Computed values

We ran rev-vdW-DF2 on r2SCAN+rVV10 geometries on the reaction Si-O + HF → Si-F + H-O of one molecule with one Si-O bond in Hf2Si2O5N2 glass (at one 1.59 Å bond picked as typical, with the attacked Si bonded to 2 O and 2 N, and the leaving O to 1 Si and 1 Hf at an angle of 171° to the bond) (remark: not checked against measurements; a learned potential made the glass; other bonds change too; the search is unsure in glasses with a metal) and found that its energy of the molecule beside the bond before it reacts (relative to the free gas and the empty glass) is -0.79 eV.
We ran r2SCAN on r2SCAN+rVV10 geometries on the reaction Ti-O + H2O → Ti-OH + H-O of one molecule with one Ti-O bond in TiO2 glass (at one 1.92 Å bond picked for a low transition state, with the attacked Ti bonded to 5 O, and the leaving O to 3 Ti at angles of 105° and 114° to the bond) (remark: not checked against measurements; a learned potential made the glass; other bonds change too; the search is unsure in glasses with a metal) and found that its energy of the molecule beside the bond before it reacts (relative to the free gas and the empty glass) is -0.74 eV.
When the reaction Si-N + NH3 → Si-NH2 + H-N of one molecule with one Si-N bond in a-SiN:H with 20 at.% H (Si44N62H26 model) (at one 1.75 Å bond picked as typical, with the attacked Si bonded to 4 N, and the leaving N to 3 Si at angles of 116° and 125° to the bond) is calculated with rev-vdW-DF2 on r2SCAN+rVV10 geometries (remark: not checked against measurements; the glass is a bond-switching model), the energy of the molecule beside the bond before it reacts (relative to the free gas and the empty glass) is -0.10 eV.
When the reaction Ta-O + H2O → Ta-OH + H-O of one molecule with one Ta-O bond in amorphous Ta2O5 (at one 2.05 Å bond picked as typical, with the attacked Ta bonded to 6 O, and the leaving O to 3 Ta at angles of 108° and 124° to the bond) is calculated with r2SCAN+rVV10 (remark: not checked against measurements; a learned potential made the glass; other bonds change too; the search is unsure in glasses with a metal), the energy of the molecule beside the bond before it reacts (relative to the free gas and the empty glass) is 0.15 eV.